First-principles data

We ran r²SCAN on Ca3MgGa2 [P4/mmm] and found that its states at the Fermi level per eV per atom of its element (Ca 3d) is 0.44, its states at the Fermi level per eV per atom of its element (Ga 4s) is 0.027 and its states at the Fermi level per eV per atom of its element (Ga 4p) is 0.58.
When CeAu₂Ge₂ [C2/m, No. 12] is calculated with r²SCAN, the states at the Fermi level per eV per atom of its element (Ce 5d) is 0.37, the states at the Fermi level per eV per atom of its element (Ce 4f) is 0.49, the states at the Fermi level per eV per atom of its element (Au 5d) is 0.083, the states at the Fermi level per eV per atom of its element (Ge 4s) is 0.031 and the states at the Fermi level per eV per atom of its element (Ge 4p) is 0.26.
When La₄IrPd₂ [C2/m, No. 12] is calculated with r²SCAN, the states at the Fermi level per eV per atom of its element (La 5d) is 0.86, the states at the Fermi level per eV per atom of its element (La 4f) is 0.089, the states at the Fermi level per eV per atom of its element (Ir 5d) is 0.18 and the states at the Fermi level per eV per atom of its element (Pd 4d) is 0.091.
We ran r²SCAN on CaLa₂Co₂ [Cmmm, No. 65] and found that its states at the Fermi level per eV per atom of its element (Ca 3d) is 0.56, its states at the Fermi level per eV per atom of its element (La 5d) is 0.55, its states at the Fermi level per eV per atom of its element (La 4f) is 0.049 and its states at the Fermi level per eV per atom of its element (Co 3d) is 0.32.
When Zr2PdZn2 [C2/m] is calculated with r²SCAN, the states at the Fermi level per eV per atom of its element (Zr 4d) is 1.31, the states at the Fermi level per eV per atom of its element (Pd 4d) is 0.27 and the states at the Fermi level per eV per atom of its element (Zn 3d) is 0.020.
When Sr₃Pt₄Al₄ [I4̄3m, No. 217] is calculated with r²SCAN, the states at the Fermi level per eV per atom of its element (Sr 4d) is 0.28, the states at the Fermi level per eV per atom of its element (Pt 5d) is 0.21 and the states at the Fermi level per eV per atom of its element (Al 3p) is 0.60.
When MgZr₃Mn₂ [P4/mmm, No. 123] is calculated with r²SCAN, the states at the Fermi level per eV per atom of its element (Zr 4d) is 0.88 and the states at the Fermi level per eV per atom of its element (Mn 3d) is 0.36.
When YScIr₂Ge₄ [Immm, No. 71] is calculated with r²SCAN, the states at the Fermi level per eV per atom of its element (Y 4d) is 0.46, the states at the Fermi level per eV per atom of its element (Sc 3d) is 0.43, the states at the Fermi level per eV per atom of its element (Ir 5d) is 0.31, the states at the Fermi level per eV per atom of its element (Ge 4s) is 0.021 and the states at the Fermi level per eV per atom of its element (Ge 4p) is 0.19.
When Zr₄IrCu₃ [R3̄m, No. 166] is calculated with r²SCAN, the states at the Fermi level per eV per atom of its element (Zr 4d) is 1.21, the states at the Fermi level per eV per atom of its element (Ir 5d) is 0.21 and the states at the Fermi level per eV per atom of its element (Cu 3d) is 0.22.
We ran r²SCAN on SrCa₂Pd₇B₂ [R3̄m, No. 166] and found that its states at the Fermi level per eV per atom of its element (Sr 4d) is 0.12, its states at the Fermi level per eV per atom of its element (Ca 3d) is 0.20, its states at the Fermi level per eV per atom of its element (Pd 4d) is 0.10 and its states at the Fermi level per eV per atom of its element (B 2p) is 0.31.
When Mg₈In₂Ga [C2/m, No. 12] is calculated with r²SCAN, the states at the Fermi level per eV per atom of its element (In 5s) is 0.086, the states at the Fermi level per eV per atom of its element (In 5p) is 0.47, the states at the Fermi level per eV per atom of its element (Ga 4s) is 0.068 and the states at the Fermi level per eV per atom of its element (Ga 4p) is 0.48.
When Nb2WMn [Fm-3m] is calculated with r²SCAN, the states at the Fermi level per eV per atom of its element (Nb 4d) is 0.51, the states at the Fermi level per eV per atom of its element (W 5d) is 0.36 and the states at the Fermi level per eV per atom of its element (Mn 3d) is 0.70.
We ran r²SCAN on Ca2FeSn2 [C2/m] and found that its states at the Fermi level per eV per atom of its element (Ca 3d) is 0.13, its states at the Fermi level per eV per atom of its element (Fe 3d) is 0.43, its states at the Fermi level per eV per atom of its element (Sn 5s) is 0.009 and its states at the Fermi level per eV per atom of its element (Sn 5p) is 0.17.
We ran r²SCAN on V4Rh5Cu [P4/mmm] and found that its states at the Fermi level per eV per atom of its element (V 3d) is 1.20, its states at the Fermi level per eV per atom of its element (Rh 4d) is 0.44 and its states at the Fermi level per eV per atom of its element (Cu 3d) is 0.27.
We ran r²SCAN on Mg2Co2P [P4/mbm] and found that its states at the Fermi level per eV per atom of its element (Co 3d) is 0.39 and its states at the Fermi level per eV per atom of its element (P 3p) is 0.16.
When UAl₃ (uranium trialuminide) [Pm3̄m, No. 221] is calculated with r²SCAN, the states at the Fermi level per eV per atom of its element (U 6d) is 0.48, the states at the Fermi level per eV per atom of its element (U 5f) is 0.90 and the states at the Fermi level per eV per atom of its element (Al 3p) is 0.17.